Computed values

| formula | theory | change in zero-point vibrational energy (ZPVE) upon adsorption [eV] | net adsorbate charge (Bader partitioning of the electron density) [e] | ΔΦ upon adsorption (1 adsorbate per 1.21 nm²) [eV] | highest unscaled harmonic adsorbate frequency ω_max [cm^-1] |
|---|---|---|---|---|---|
| CHCNH2(ads) on CoSi2(110) with Co/Si termination | rev-vdW-DF2 | 0.11 | -1.31 | -0.62 | 3524 |